Within DFT (r2SCAN), SrAu2P4 in Fddd (at 300 K) is found to have a lattice thermal conductivity of 2.5 W/(m K), an isotopically pure lattice thermal conductivity of 2.5 W/(m K), a lattice thermal conductivity in 100 nm grains of 2.2 W/(m K), a lattice thermal diffusivity of 1.5 mm²/s, an isochoric heat capacity of 1.66 MJ/(m³ K) and a heat capacity weighted anharmonic linewidth percent of frequency of 1.6. Within r2SCAN+rVV10, tetragonal Cu2 Mn1 Si1 Te4 in I-42m (at a temperature of 600 K) is found to have a lattice thermal conductivity (a) of 2.9 W/(m K), a lattice thermal conductivity (b) of 2.9 W/(m K) and a lattice thermal conductivity (c) of 2.5 W/(m K). Within r2SCAN+U, orthorhombic Ni1 O4 Ti1 Zn1 in Imma (at a temperature of 600 K) is found to have a lattice thermal conductivity of 5.6 W/(m K), an isotopically pure lattice thermal conductivity of 5.6 W/(m K), a lattice thermal conductivity in 100 nm grains of 4.1 W/(m K), a lattice thermal diffusivity of 1.5 mm²/s, an isochoric heat capacity of 3.63 MJ/(m³ K) and a heat capacity weighted anharmonic linewidth percent of frequency of 7.7. Ruddlesden-Popper K3Zn2F7 (at a temperature of 300 K) was studied in DFT (r2SCAN), where its lattice thermal conductivity equals 2.0 W/(m K), its isotopically pure lattice thermal conductivity equals 2.0 W/(m K), its lattice thermal conductivity in 100 nm grains equals 1.8 W/(m K), its lattice thermal diffusivity equals 0.78 mm²/s, its isochoric heat capacity equals 2.60 MJ/(m³ K) and its heat capacity weighted anharmonic linewidth percent of frequency equals 6.7. Zn2InSbO6 in R3 (at 600 K) was studied in DFT (r2SCAN), where its lattice thermal conductivity (a) equals 2.8 W/(m K), its lattice thermal conductivity (b) equals 2.8 W/(m K) and its lattice thermal conductivity (c) equals 2.7 W/(m K). Within DFT (r2SCAN), orthorhombic strontium lutetium oxide in Cmcm (at a temperature of 300 K) is found to have a lattice thermal conductivity (a) of 12 W/(m K), a lattice thermal conductivity (b) of 7.9 W/(m K) and a lattice thermal conductivity (c) of 6.3 W/(m K). Within DFT (r2SCAN), CaHfV2O8 in I-4m2 (at 600 K) is found to have a lattice thermal conductivity of 2.7 W/(m K), an isotopically pure lattice thermal conductivity of 2.7 W/(m K), a lattice thermal conductivity in 100 nm grains of 2.4 W/(m K), a lattice thermal diffusivity of 0.89 mm²/s, an isochoric heat capacity of 3.01 MJ/(m³ K) and a heat capacity weighted anharmonic linewidth percent of frequency of 6.4. ZnSiSb2 in I-42d (at 600 K) was studied in r2SCAN+rVV10, where its lattice thermal conductivity (a) equals 9.4 W/(m K), its lattice thermal conductivity (b) equals 9.4 W/(m K) and its lattice thermal conductivity (c) equals 8.9 W/(m K).